compound	symmetry	system	theory	lower vibrational energy ħω of N perpendicular to the migration path (host atoms fixed) [meV]	energy ħω of the higher of the two N modes transverse to the diffusion path (frozen lattice) [meV]
titanium	P63/mmc	N_{i} migration, highest-energy TS for 3D migration, N neighbors: 6 Ti	r2SCAN	44	73